Computed values

copper diffusion along the Σ11 (332)[1-10] symmetric tilt grain boundary in face-centered cubic aluminum was studied in RPBE (remark: the same calculation in r2SCAN missed its lab check; may depend on the cell's width), where its activation energy difference relative to bulk diffusion, along the easiest direction equals -0.62 eV and its activation energy in the easiest direction minus the bulk value, plus the segregation energy equals -0.99 eV.